Within r²SCAN, Ni<sub>2</sub>Pd<sub>3</sub>Cu<sub>4</sub> (space group C2/m) is found to have a nearest-neighbour Cu–Cu distance of 2.56 Å, a Ni–Cu nearest-neighbor distance of 2.56 Å, a Ni–Pd nearest-neighbor distance of 2.57 Å and a Pd–Cu nearest-neighbor distance of 2.57 Å. Within r²SCAN, ErZnGa (space group P63mc) is found to have an average net Bader charge per Er atom of 1.51 e, an average net Bader charge per Zn atom of -0.58 e and an average net Bader charge per Ga atom of -0.93 e.